First-principles data

Q: What does HSE06 give for an O vacancy with added F near the interface of amorphous HfO2 on amorphous InGa3Zn2O8 (6.3 Å into the amorphous InGa3Zn2O8 from interface 1) (remark: one site in one model; a nearby site is lower; a lower state of another sort isn't counted; a lower structure may be missing; includes a wider rearrangement of the stack; not checked against measurements)?
A: The binding energy (positive if bound) relative to interstitial F 5.4 Å into the amorphous InGa3Zn2O8 (Fermi level at the VBM of amorphous InGa3Zn2O8) is -0.12 eV and the binding energy (positive if bound) relative to interstitial F 5.4 Å into the amorphous InGa3Zn2O8 (Fermi level at mid-gap of amorphous InGa3Zn2O8) is 2.74 eV.